According to MS1, a sheet of MgI2 (space group R-3m) (3 layers) has an electron effective mass m* of 0.40 m0.
According to PBEsol, CaSrBa2Se4 (space group P2/m) (remark: doubtful) has an electron effective mass m* of 0.40 m0.
According to PBEsol+D3, a 2D form of chloromagnesite (MgCl2) (layer number N = 1) has an electron effective mass m* of 0.40 m0.
According to PBEsol, Al4B2N2AsP3 (space group P1) (remark: doubtful: the gap is so narrow that the bands may be inverted) has an electron effective mass m* of 0.30 m0.
At the HSE06 level, Sn2SiSe2S2 (space group Cm) (remark: doubtful: the cells may differ in a second way, such as a distortion that only some of them made, so their differences needn't come from the stated change) shows an electron effective mass m* of 0.50 m0.
At the LDA level, AuKTe2 (space group P4/mbm) shows an electron effective mass m* of 0.55 m0.
At the MGGAC level, BaTeSe2 (space group C2/c) shows an electron effective mass m* of 0.26 m0.
According to r²SCAN, Cd2Ag3CuGe2S4Se4 (space group C2) has an electron effective mass m* of 0.09 m0.
At the LDA level, Ga2LaAg3O6 (space group C2/m) shows an electron effective mass m* of 0.38 m0.
According to PBEsol, CdHgZn6Te7Se (space group Cm) has an electron effective mass m* of 0.06 m0.
At the r²SCAN level, Pb2AcNaSe3S (space group Imm2) shows an electron effective mass m* of 0.30 m0.
At the r²SCAN level, In5Sb2PS3 (space group Pmm2) shows an electron effective mass m* of 0.12 m0.
According to LDA, IrKTeSe (space group C2/m) (remark: doubtful) has an electron effective mass m* of 0.26 m0.
At the PBEsol level, HfSrBaS4 (space group Cmmm) (remark: doubtful) shows an electron effective mass m* of 0.23 m0.
At the LDA+U level, CuAsO2 (space group P-1) shows an electron effective mass m* of 0.85 m0.
At the r²SCAN level, ZnCd2BeS4 (space group R3m) shows an electron effective mass m* of 0.22 m0.
At the PBEsol level, In2AlB3P3Sb3 (space group P31m) shows an electron effective mass m* of 0.27 m0.
According to HISS, a 2D form of ordered WS1.5Te0.5 (space group C2/m) (4 layers thick) has an electron effective mass m* of 0.49 m0.
At the MS1 level, Cr2Ag2SiS6 (space group C2/m) (remark: not the ground state) shows an electron effective mass m* of 0.54 m0.
According to WC, Zr2SrBaO6 (space group Imm2) has an electron effective mass m* of 0.64 m0.
According to HSE06+D3(BJ), U2S3OCl4 (space group R3m) has an electron effective mass m* of 4.41 m0.
At the vdW-DF3-opt2 level, KTlCdSnTe4 (space group I222) shows an electron effective mass m* of 0.29 m0.
According to r²SCAN, Zn3Cd2S2Se3 (space group R3m) has an electron effective mass m* of 0.13 m0.
At the r²SCAN level, Ga3Al3S6Te2Se (space group Cm) shows an electron effective mass m* of 0.36 m0.